First-principles data

Task: estimate the transition-state theory on ωB97M-V//r2SCAN+rVV10 result for the reaction [C6H7N]* + HfCl4 → [C6H7N]·HfCl4 at a full inhibitor layer of aniline (bound by aniline → aniline*; 3.3 per nm²), less one molecule per cell, on amorphous HfO2 surface with 6.7 F atoms per nm² (1.19 nm² cell, gas at 10 Pa) (remark: not checked against measurements; one patch of a glass that a learned potential made; the slab has a lower form; with estimated vibrations).
Answer: log10(net TOF / s⁻¹) at 150 °C, without competing reactions -6.3, log10(net TOF / s⁻¹) at 250 °C, without competing reactions -1.5 and log10(net TOF / s⁻¹) at 350 °C, without competing reactions -0.3

Q: What does transition-state theory on r2SCAN+rVV10 give for the reaction Ru(cymene)(chd) → Ru(cymene)* + chd* (Ru(cymene)(chd) = (1,3-cyclohexadiene)(p-cymene)ruthenium) at a full inhibitor layer of butanethiol (bound by BuSH → C4H9S* + ½ H2; 5.6 per nm²) on clean (100) surface of TiN (1.78 nm² cell, gas at 10 Pa) (remark: not checked against measurements; a structure isn't fully relaxed; a surface atom is drawn up, over an unknown barrier; from a constrained structure, not a true saddle; its electronic state is in doubt; the final products' energy is unknown; the inhibitors move aside, over an unknown barrier; the reference layer relaxed to a lower form; the top may be a constrained point on the way into the layer; with estimated vibrations)?
A: The log10(net TOF / s⁻¹) at 150 °C, without competing reactions is -99.7, the log10(net TOF / s⁻¹) at 250 °C, without competing reactions is -81.1 and the log10(net TOF / s⁻¹) at 350 °C, without competing reactions is -68.5.